Calculations on the reaction O-H* + Ru(tmm)(CO)3 → O-Ru(CO)3(tmm·H)* (Ru(tmm)(CO)3 = tricarbonyl(trimethylenemethane)ruthenium) at a full inhibitor layer of butyltrihydroxysilane (bound by Si(nBu)(OH)3 + H* → SiC4H11O2* + H2O; 2.8 per nm²) on amorphous SiO2 with 4.1×10¹⁴ OH/cm² (A = 1.45 nm², P = 10 Pa) with transition-state theory on ωB97M-V//r²SCAN+rVV10 (remark: not checked against measurements; from a constrained structure, not a true saddle; one patch of a glass that a learned potential made; the product can fall back, so it assumes a further step that takes 1 s; the slab has a lower form; the true top may be higher; with estimated vibrations) yield a log10(r_net / s⁻¹) per site at 150 °C, competing reactions neglected of -10.0, a log10(r_net / s⁻¹) per site at 250 °C, competing reactions neglected of -10.8 and a log10(r_net / s⁻¹) per site at 350 °C, competing reactions neglected of -11.4.